Computed values

bixbyite Dy2O3, substitutional C on the Dy site, site 24d at 0.28 0 0.25 by DD-RSH-CAM (remark: 4f levels left out) -> transition level above valence band (+1/-1) 4.79 eV, transition level below conduction band (+1/-1) 2.12 eV, transition level above valence band (-1/-2) 6.31 eV, transition level below conduction band (-1/-2) 0.60 eV, transition level above valence band (-2/-3) 6.33 eV, transition level below conduction band (-2/-3) 0.58 eV